Compound & Space group & Functional & Result \\
\hline
CoFeP$_{4}$O$_{12}$ & C2/c & HSE & calculated minimum vertical gap between the valence and conduction bands 3.46 eV \\
SrGaGe & P$\bar{6}$m2 & r²SCAN & orbital-resolved DOS at E$_{F}$ for Sr 4d (eV⁻¹ per Sr atom) 0.47; orbital-resolved DOS at E$_{F}$ for Ga 4s (eV⁻¹ per Ga atom) 0.052; orbital-resolved DOS at E$_{F}$ for Ga 4p (eV⁻¹ per Ga atom) 0.26; orbital-resolved DOS at E$_{F}$ for Ge 4s (eV⁻¹ per Ge atom) 0.044; orbital-resolved DOS at E$_{F}$ for Ge 4p (eV⁻¹ per Ge atom) 0.17 \\
Zr$_{2}$Ru$_{5}$B$_{2}$Sb & P4/mbm & r²SCAN & CIE L* 77; a* -2; b* (CIELAB color) 0.00; C* (CIELAB color) 2 \\
VMo$_{2}$B$_{4}$ & Immm & r²SCAN & atomic volume 9.2 Å^3/atom \\
Ba6PtO5 & C2/m & r2SCAN shifted to the HSE06 gap & lowest photon energy with direct absorption coefficient α$_{dir}$ ≥ 1 μm⁻¹ 3.03 eV; calculated offset of the absorption onset above the band gap 0.07 eV; lowest photon energy with direct absorption coefficient α$_{dir}$ ≥ 10 μm⁻¹ 3.24 eV; 589 nm absorption coefficient due to k-conserving transitions 0.00 per μm; ideal solar cell efficiency η (thickness L = 0.5 μm, direct absorption) 4.1 % \\
LaCoB & P4/nmm & r2SCAN+rVV10 & elastic stiffness C11 195 GPa; elastic stiffness C12 54.2 GPa; elastic stiffness C13 28.7 GPa; elastic stiffness C33 73.1 GPa; elastic stiffness C44 22.9 GPa; elastic stiffness C66 96.1 GPa \\
Ca$_{3}$LaB$_{24}$ & Cmmm & r²SCAN & bulk modulus K 162 GPa \\
LiRhF$_{6}$ & R$\bar{3}$ & r²SCAN & elastic stiffness C11 39.7 GPa; elastic stiffness C12 1.7 GPa; elastic stiffness C13 17.2 GPa; elastic stiffness C33 61.6 GPa; elastic stiffness C44 22.3 GPa; elastic stiffness C14 -6.5 GPa \\